[r²SCAN] MgPd9Sc2 [P4/mmm]: ρλ along the worst axis = 14.5 ×10⁻¹⁶ Ω m²
[r2SCAN+rVV10] Br6In5K [C2/m]: hull distance = 65 meV/atom, crystal binding energy relative to isolated atoms = 2.80 eV atom⁻¹, crystallographic density Dx = 4.30 g/cc
[r²SCAN] La3NiPt3 [Imm2]: DOS at the Fermi level = 0.74 per eV per atom
[r²SCAN] AlF4In [C2/c]: Vzz at the In nucleus = -4.97 ×10²¹ V/m², asymmetry parameter of the electric field gradient at In = 0.10, In NQCC (absolute value) = 92.8 MHz, highest ν_NQR(In) = 15.5 MHz, Vzz at the Al nucleus = -2.10 ×10²¹ V/m², asymmetry parameter of the electric field gradient at Al = 0.02
[r²SCAN] La2Pd3Zn2 [C2/m]: reflection dip wavelength λ_dip = 460 nm, R at the reflectance dip = 43 %
[r²SCAN] Ni6Pt5Ru [Immm]: DOS at the Fermi level = 1.10 per eV per atom
[r²SCAN] Pt6Bi2As [C2/m]: real part of the dielectric constant at a wavelength of 633 nm = 2.2, dielectric loss factor ε″ at 633 nm wavelength = 26
[r²SCAN] AsOPdY [P4/nmm]: average partial charge on yttrium by Bader partitioning = 2.13 e, average partial charge on palladium by Bader partitioning = -0.27 e, average partial charge on arsenic by Bader partitioning = -0.43 e, average partial charge on oxygen by Bader partitioning = -1.43 e
[r²SCAN] GaPd4Sc [C2/m]: C44 = 63.4 GPa, C55 = 41.8 GPa, C66 = 68.5 GPa, C15 = -0.4 GPa, C25 = 7.4 GPa, C35 = -11.5 GPa
[r²SCAN] AsGe5La8 [I-4]: DOS at the Fermi level = 0.80 per eV per atom
[r²SCAN] Mo5Nb6V [Immm]: average partial charge on niobium by Bader partitioning = 0.49 e, average partial charge on vanadium by Bader partitioning = 0.36 e, average partial charge on molybdenum by Bader partitioning = -0.66 e
[r²SCAN] Mg3Pt4Sn [I4/mmm]: ρλ along the worst axis = 18.2 ×10⁻¹⁶ Ω m²
[r²SCAN] Ge5Si2Sr5 [C2/m]: ρλ along the worst axis = 119 ×10⁻¹⁶ Ω m²
[r²SCAN] CuLi3P3 [C2/m]: volume-normalised absorption cross-section of a small spherical particle in water over 400–700 nm = 8.4 μm²/μm³, volume-normalised absorption cross-section of a small spherical particle in water over 700–1350 nm = 13 μm²/μm³
[r²SCAN] Al5Ti4 [I4/mmm]: heat of formation = -0.39 eV atom⁻¹
[r²SCAN] Cr2IrRh5 [Amm2] (remark: metallic, and in good metals electrons carry most of the heat): Pugh's ductility index (B/G) = 2.06, vl = 5.68 km/s, transverse sound velocity = 3.08 km/s, mean sound velocity vm = 3.44 km/s, Debye temp. = 430 K, theoretical minimum κL = 1.2 W/(m K)